Calculated properties

Formula	Case	Method	Remark	Result
gaseous Ag(NEtMe)	-	ωB97M-V//PBE0-D3(BJ)	-	multiplicity of the most stable spin state 1
gaseous RuO2I⁺	cation of: iododioxoruthenium	ωB97M-V//ωB97X-D3(BJ)	a ground state's spin is unsure	GS spin multiplicity 3
gaseous Rh(C2H4)(CO)⁺	cation of: carbonyl(ethylene)rhodium	ωB97M-V//ωB97X-D3(BJ)	a ground state's spin is unsure	GS spin multiplicity 1
gaseous HfCp2Br⁺	cation of: bromobis(cyclopentadienyl)hafnium	ωB97M-V//ωB97X-D3(BJ)	-	GS spin multiplicity 1